First-principles data

PdPt5S12 in #12 (uniaxial strain ε = +1.6% along [100]) was studied in HSE06+D3(BJ), where its computed smallest direct gap equals 1.284 eV. LiLu2NbO6 in P21/c (+1.6% biaxial strain in the (010) plane) was studied in DFT-HSE06, where its computed smallest direct gap equals 5.309 eV, its energy relative to the unstrained cell equals 2.973 meV/atom and its mean in-plane stress, positive in tension equals 2.517 GPa. Within DFT-r2SCAN, carbon dioxide-III in #64 (at 6 GPa) is found to have a computed smallest direct gap of 7.993 eV. F6Na8S in #148 (lattice fixed to that of Ag8SF6) was studied in HSE12s, where its computed smallest direct gap equals 4.149 eV.